Calculations on a two-atom system of uncharged Cl and Y in free space (lowest-energy electronic solution found, interaction potential in units of the bare nucleus–nucleus Coulomb energy) with scalar-relativistic r2SCAN (remark: not checked against measurements) yield a screening function (1.1 Å apart) of 0.00953, a screening function (1.2 Å apart) of 0.00697, a screening function (1.3 Å apart) of 0.00506, a screening function (1.4 Å apart) of 0.00348, a screening function (1.5 Å apart) of 0.00226 and a screening function (1.6 Å apart) of 0.00131.
Calculations on a two-atom system of uncharged F and Te in free space (lowest-energy electronic solution found, interaction potential in units of the bare nucleus–nucleus Coulomb energy) with scalar-relativistic r2SCAN (remark: not checked against measurements) yield a screening function (1.8 Å apart) of -0.000928.
Calculations on a two-atom system of uncharged Tc and In in free space (lowest-energy electronic solution found, interaction potential in units of the bare nucleus–nucleus Coulomb energy) with scalar-relativistic r2SCAN (remark: not checked against measurements; r2SCAN's free Tc atom has a configuration that isn't the lowest in CCSD(T)) yield a screening function (1.8 Å apart) of 0.000407, a screening function (2 Å apart) of 9.21e-05, a screening function (2.2 Å apart) of -6.21e-05 and a screening function (2.4 Å apart) of -0.000127.
With scalar-relativistic r2SCAN, we obtain for a two-atom system of uncharged Hf and W in free space (lowest-energy electronic solution found, interaction potential in units of the bare nucleus–nucleus Coulomb energy) (remark: not checked against measurements) a screening function (0.4 Å apart) of 0.0528, a screening function (0.45 Å apart) of 0.0414, a screening function (0.5 Å apart) of 0.0323, a screening function (0.6 Å apart) of 0.0197, a screening function (0.7 Å apart) of 0.0123 and a screening function (0.8 Å apart) of 0.00787.
With scalar-relativistic r2SCAN, we obtain for a two-atom system of uncharged N and Pt in free space (lowest-energy electronic solution found, interaction potential in units of the bare nucleus–nucleus Coulomb energy) (remark: not checked against measurements) a screening function (0.2 Å apart) of 0.218, a screening function (0.25 Å apart) of 0.168, a screening function (0.3 Å apart) of 0.131, a screening function (0.35 Å apart) of 0.102, a screening function (0.4 Å apart) of 0.0811 and a screening function (0.45 Å apart) of 0.0652.
With scalar-relativistic r2SCAN, we obtain for an isolated pair of neutral Li and Zn atoms (lowest electronic state found, the interaction energy over the bare nuclei's repulsion) (remark: not checked against measurements) a screening function (0.7 Å apart) of 0.0389, a screening function (0.8 Å apart) of 0.0273, a screening function (0.9 Å apart) of 0.0197, a screening function (1 Å apart) of 0.0146, a screening function (1.1 Å apart) of 0.0112 and a screening function (1.2 Å apart) of 0.00872.
With scalar-relativistic r2SCAN, we obtain for a two-atom system of uncharged In and Os in free space (lowest-energy electronic solution found, interaction potential in units of the bare nucleus–nucleus Coulomb energy) (remark: not checked against measurements) a screening function (0.4 Å apart) of 0.0613, a screening function (0.45 Å apart) of 0.0477, a screening function (0.5 Å apart) of 0.0378, a screening function (0.6 Å apart) of 0.0248, a screening function (0.7 Å apart) of 0.0166 and a screening function (0.8 Å apart) of 0.0111.
Calculations on a two-atom system of uncharged Zr and Sn in free space (lowest-energy electronic solution found, interaction potential in units of the bare nucleus–nucleus Coulomb energy) with scalar-relativistic r2SCAN (remark: not checked against measurements; r2SCAN's free Zr atom has a configuration that isn't the lowest in CCSD(T)) yield a screening function (1.8 Å apart) of 0.000538, a screening function (2 Å apart) of 0.000174, a screening function (2.2 Å apart) of -2.65e-05 and a screening function (2.4 Å apart) of -0.000127.
Calculations on an isolated pair of neutral Ir and Pb atoms (lowest electronic state found, the interaction energy over the bare nuclei's repulsion) with scalar-relativistic r2SCAN (remark: not checked against measurements; lacks spin-orbit coupling, which matters here) yield a screening function (1.2 Å apart) of 0.00204, a screening function (1.3 Å apart) of 0.00143, a screening function (1.4 Å apart) of 0.000996, a screening function (1.5 Å apart) of 0.000671, a screening function (1.6 Å apart) of 0.000440 and a screening function (1.8 Å apart) of 0.000160.
Calculations on an isolated pair of neutral Sn and Bi atoms (lowest electronic state found, the interaction energy over the bare nuclei's repulsion) with scalar-relativistic r2SCAN (remark: not checked against measurements) yield a screening function (0.9 Å apart) of 0.00870, a screening function (1 Å apart) of 0.00614 and a screening function (1.1 Å apart) of 0.00431.
Calculations on a two-atom system of uncharged S and Cl in free space (lowest-energy electronic solution found, interaction potential in units of the bare nucleus–nucleus Coulomb energy) with scalar-relativistic r2SCAN (remark: not checked against measurements) yield a screening function (0.45 Å apart) of 0.104, a screening function (0.5 Å apart) of 0.0861, a screening function (0.6 Å apart) of 0.0617, a screening function (0.7 Å apart) of 0.0466, a screening function (0.8 Å apart) of 0.0358 and a screening function (0.9 Å apart) of 0.0269.
Calculations on a two-atom system of uncharged Co and Xe in free space (lowest-energy electronic solution found, interaction potential in units of the bare nucleus–nucleus Coulomb energy) with scalar-relativistic r2SCAN (remark: not checked against measurements) yield a screening function (0.3 Å apart) of 0.128, a screening function (0.35 Å apart) of 0.100, a screening function (0.4 Å apart) of 0.0806, a screening function (0.45 Å apart) of 0.0647, a screening function (0.5 Å apart) of 0.0513 and a screening function (0.6 Å apart) of 0.0332.
With scalar-relativistic r2SCAN, we obtain for a two-atom system of uncharged Rb and Lu in free space (lowest-energy electronic solution found, interaction potential in units of the bare nucleus–nucleus Coulomb energy) (remark: not checked against measurements) a screening function (1.4 Å apart) of 0.00165, a screening function (1.5 Å apart) of 0.00124, a screening function (1.6 Å apart) of 0.000936, a screening function (1.8 Å apart) of 0.000541, a screening function (2 Å apart) of 0.000317 and a screening function (2.2 Å apart) of 0.000184.
Calculations on a two-atom system of uncharged As and Lu in free space (lowest-energy electronic solution found, interaction potential in units of the bare nucleus–nucleus Coulomb energy) with scalar-relativistic r2SCAN (remark: not checked against measurements) yield a screening function (0.8 Å apart) of 0.0112, a screening function (0.9 Å apart) of 0.00771, a screening function (1 Å apart) of 0.00538, a screening function (1.1 Å apart) of 0.00375, a screening function (1.2 Å apart) of 0.00261 and a screening function (1.3 Å apart) of 0.00181.
With scalar-relativistic r2SCAN, we obtain for a two-atom system of uncharged Li and W in free space (lowest-energy electronic solution found, interaction potential in units of the bare nucleus–nucleus Coulomb energy) (remark: not checked against measurements; lacks spin-orbit coupling, which matters here) a screening function (1.3 Å apart) of 0.00357, a screening function (1.4 Å apart) of 0.00279, a screening function (1.5 Å apart) of 0.00226, a screening function (1.6 Å apart) of 0.00161, a screening function (1.8 Å apart) of 0.000628 and a screening function (2 Å apart) of -5.38e-05.
Calculations on a two-atom system of uncharged Tc and Os in free space (lowest-energy electronic solution found, interaction potential in units of the bare nucleus–nucleus Coulomb energy) with scalar-relativistic r2SCAN (remark: not checked against measurements; r2SCAN's free Tc atom has a configuration that isn't the lowest in CCSD(T); lacks spin-orbit coupling, which matters here) yield a screening function (1.8 Å apart) of -8.53e-05 and a screening function (2 Å apart) of -0.000150.
With scalar-relativistic r2SCAN, we obtain for an isolated pair of neutral He and Fe atoms (lowest electronic state found, the interaction energy over the bare nuclei's repulsion) (remark: not checked against measurements) a screening function (1.2 Å apart) of 0.00656, a screening function (1.3 Å apart) of 0.00494, a screening function (1.4 Å apart) of 0.00357, a screening function (1.5 Å apart) of 0.00270, a screening function (1.6 Å apart) of 0.00214 and a screening function (1.8 Å apart) of 0.00141.
With scalar-relativistic r2SCAN, we obtain for a two-atom system of uncharged Sc and Kr in free space (lowest-energy electronic solution found, interaction potential in units of the bare nucleus–nucleus Coulomb energy) (remark: not checked against measurements) a screening function (3.25 Å apart) of 3.09e-05 and a screening function (3.5 Å apart) of 1.82e-05.
With scalar-relativistic r2SCAN, we obtain for a two-atom system of uncharged Sn and Os in free space (lowest-energy electronic solution found, interaction potential in units of the bare nucleus–nucleus Coulomb energy) (remark: not checked against measurements; lacks spin-orbit coupling, which matters here) a screening function (1.1 Å apart) of 0.00379, a screening function (1.2 Å apart) of 0.00267, a screening function (1.3 Å apart) of 0.00187, a screening function (1.4 Å apart) of 0.00130, a screening function (1.5 Å apart) of 0.000901 and a screening function (1.6 Å apart) of 0.000593.
Calculations on a two-atom system of uncharged Ca and Rh in free space (lowest-energy electronic solution found, interaction potential in units of the bare nucleus–nucleus Coulomb energy) with scalar-relativistic r2SCAN (remark: not checked against measurements) yield a screening function (1.2 Å apart) of 0.00366, a screening function (1.3 Å apart) of 0.00230, a screening function (1.4 Å apart) of 0.00134, a screening function (1.5 Å apart) of 0.000679, a screening function (1.6 Å apart) of 0.000238 and a screening function (1.8 Å apart) of -0.000212.
With scalar-relativistic r2SCAN, we obtain for a two-atom system of uncharged Kr and Rh in free space (lowest-energy electronic solution found, interaction potential in units of the bare nucleus–nucleus Coulomb energy) (remark: not checked against measurements) a screening function (1.3 Å apart) of 0.00268, a screening function (1.4 Å apart) of 0.00187, a screening function (1.5 Å apart) of 0.00129, a screening function (1.6 Å apart) of 0.000891, a screening function (1.8 Å apart) of 0.000394 and a screening function (2 Å apart) of 0.000153.
Calculations on a two-atom system of uncharged K and Hf in free space (lowest-energy electronic solution found, interaction potential in units of the bare nucleus–nucleus Coulomb energy) with scalar-relativistic r2SCAN (remark: not checked against measurements) yield a screening function (0.3 Å apart) of 0.120, a screening function (0.35 Å apart) of 0.0935, a screening function (0.4 Å apart) of 0.0736, a screening function (0.45 Å apart) of 0.0580, a screening function (0.5 Å apart) of 0.0460 and a screening function (0.6 Å apart) of 0.0302.
With scalar-relativistic r2SCAN, we obtain for a two-atom system of uncharged P and In in free space (lowest-energy electronic solution found, interaction potential in units of the bare nucleus–nucleus Coulomb energy) (remark: not checked against measurements) a screening function (0.25 Å apart) of 0.186, a screening function (0.3 Å apart) of 0.149, a screening function (0.35 Å apart) of 0.120, a screening function (0.4 Å apart) of 0.0966, a screening function (0.45 Å apart) of 0.0783 and a screening function (0.5 Å apart) of 0.0643.
With scalar-relativistic r2SCAN, we obtain for a two-atom system of uncharged Be and Tl in free space (lowest-energy electronic solution found, interaction potential in units of the bare nucleus–nucleus Coulomb energy) (remark: not checked against measurements; lacks spin-orbit coupling, which matters here) a screening function (1.3 Å apart) of 0.00403, a screening function (1.4 Å apart) of 0.00289, a screening function (1.5 Å apart) of 0.00204, a screening function (1.6 Å apart) of 0.00140, a screening function (1.8 Å apart) of 0.000602 and a screening function (2 Å apart) of 8.87e-05.
With scalar-relativistic r2SCAN, we obtain for a two-atom system of uncharged Kr and Ru in free space (lowest-energy electronic solution found, interaction potential in units of the bare nucleus–nucleus Coulomb energy) (remark: not checked against measurements) a screening function (0.8 Å apart) of 0.0168, a screening function (0.9 Å apart) of 0.0119, a screening function (1 Å apart) of 0.00833, a screening function (1.1 Å apart) of 0.00582, a screening function (1.2 Å apart) of 0.00406 and a screening function (1.3 Å apart) of 0.00286.
With scalar-relativistic r2SCAN, we obtain for a two-atom system of uncharged Zr and Te in free space (lowest-energy electronic solution found, interaction potential in units of the bare nucleus–nucleus Coulomb energy) (remark: not checked against measurements) a screening function (0.35 Å apart) of 0.0960, a screening function (0.4 Å apart) of 0.0753, a screening function (0.45 Å apart) of 0.0605, a screening function (0.5 Å apart) of 0.0499, a screening function (0.6 Å apart) of 0.0347 and a screening function (0.7 Å apart) of 0.0238.
Calculations on a two-atom system of uncharged F and Tc in free space (lowest-energy electronic solution found, interaction potential in units of the bare nucleus–nucleus Coulomb energy) with scalar-relativistic r2SCAN (remark: not checked against measurements) yield a screening function (0.5 Å apart) of 0.0699, a screening function (0.6 Å apart) of 0.0457 and a screening function (0.7 Å apart) of 0.0291.
Calculations on a two-atom system of uncharged H and Y in free space (lowest-energy electronic solution found, interaction potential in units of the bare nucleus–nucleus Coulomb energy) with scalar-relativistic r2SCAN (remark: not checked against measurements) yield a screening function (0.25 Å apart) of 0.230, a screening function (0.3 Å apart) of 0.190, a screening function (0.35 Å apart) of 0.161, a screening function (0.4 Å apart) of 0.137, a screening function (0.45 Å apart) of 0.116 and a screening function (0.5 Å apart) of 0.0985.
With scalar-relativistic r2SCAN, we obtain for a two-atom system of uncharged Li and Ta in free space (lowest-energy electronic solution found, interaction potential in units of the bare nucleus–nucleus Coulomb energy) (remark: not checked against measurements; lacks spin-orbit coupling, which matters here) a screening function (1.3 Å apart) of 0.00342, a screening function (1.4 Å apart) of 0.00254, a screening function (1.5 Å apart) of 0.00195, a screening function (1.6 Å apart) of 0.00148, a screening function (1.8 Å apart) of 0.000539 and a screening function (2 Å apart) of -0.000113.
Calculations on a two-atom system of uncharged Be and Sc in free space (lowest-energy electronic solution found, interaction potential in units of the bare nucleus–nucleus Coulomb energy) with scalar-relativistic r2SCAN (remark: not checked against measurements) yield a screening function (0.3 Å apart) of 0.214, a screening function (0.35 Å apart) of 0.173, a screening function (0.4 Å apart) of 0.141, a screening function (0.45 Å apart) of 0.118, a screening function (0.5 Å apart) of 0.100 and a screening function (0.6 Å apart) of 0.0747.
Calculations on a two-atom system of uncharged Mo and Rh in free space (lowest-energy electronic solution found, interaction potential in units of the bare nucleus–nucleus Coulomb energy) with scalar-relativistic r2SCAN (remark: not checked against measurements) yield a screening function (0.7 Å apart) of 0.0236, a screening function (0.8 Å apart) of 0.0157, a screening function (0.9 Å apart) of 0.0103, a screening function (1 Å apart) of 0.00681, a screening function (1.1 Å apart) of 0.00448 and a screening function (1.2 Å apart) of 0.00291.
Calculations on an isolated pair of neutral Ge and Kr atoms (lowest electronic state found, the interaction energy over the bare nuclei's repulsion) with scalar-relativistic r2SCAN (remark: not checked against measurements) yield a screening function (0.25 Å apart) of 0.176, a screening function (0.3 Å apart) of 0.136, a screening function (0.35 Å apart) of 0.106, a screening function (0.4 Å apart) of 0.0847, a screening function (0.45 Å apart) of 0.0680 and a screening function (0.5 Å apart) of 0.0553.